Compound & Space group & Case & Method & Work function [eV] \\
\hline
hexagonal MgZnIn & P-6m2, no. 187 & (11-20) slab, thickness t = 13.9 Å & DFT-LDA & 4.3 \\
orthorhombic Y$_2$PdAuAl$_4$ & Amm2, no. 38 & (010) slab, thickness t = 6.5 Å & r2SCAN+rVV10 & 4.1 \\